Calculated properties

At the RPBE at r2SCAN's lattice level, a complex of Mg replacing Si and C replacing O in α-quartz SiO2 (charge 0, C1 symmetry, local vibrational mode: the only one, mainly a stretch of O-C) (remark: its lab check passed, but had no case like this; the ground state's spin is unsure; may lie within the host's longitudinal optical band) shows a wave number within the harmonic approximation of 1279 1/cm.

At the RPBE at r2SCAN's lattice level, a complex of an interstitial F atom and a substitutional Au atom in diamond cubic Si (charge 0, C1 symmetry, local vibrational mode: the only one found about its light atoms, mainly a stretch of Si-F) (remark: the ground state's spin is unsure; further local modes may be missing) shows an ω_harm (64-site cell, 1 k-point) of 764 1/cm.

At the HSE06 at r2SCAN's lattice level, a complex of Sc replacing Hf and C replacing O in baddeleyite-type HfO2 (charge +3, at a 3-fold site of O, C1 symmetry, local vibrational mode: the 2nd highest of 3, an asymmetric O-C-O stretch) (remark: its lab check passed, but had no case like this) shows a wave number within the harmonic approximation of 1144 1/cm.

According to HSE06 at r2SCAN's lattice, a complex of an interstitial O atom and C replacing Si in β-Si3N4 (charge -2, C1 symmetry, local vibrational mode: the 2nd highest of 2 found about its light atoms) (remark: further local modes may be missing; may lie within the host's longitudinal optical band) has a wave number within the harmonic approximation of 1174 1/cm.

According to r2SCAN meta-GGA, N on C's site next to interstitial N in 4H-SiC [P63mc] (4H polytype, charge 0, Cs symmetry, local vibrational mode: the 5th highest of 5, mostly of atoms other than the defect's N and N, in a phonon gap) (remark: its lab check passed, but had no case like this) has a wave number within the harmonic approximation of 644 1/cm.

At the r2SCAN+rVV10 level, a gain peak (mostly the O-H stretch of OH bonded to two Al) in the infrared difference spectrum (after less before, reacting groups only, field normal to the surface, 20 cm-1 line width) of the step O-H* + SiH3(NSi2H6) → O-SiH3* + disilazane on hydroxylated α-Al2O3(0001) surface with 15.3 bridging OH groups per nm² (simulation cell of 1.4 nm²) (remark: such values missed their lab check in r2SCAN+rVV10; the product may have lower forms) shows a wave number (harmonic) of 3776 1/cm.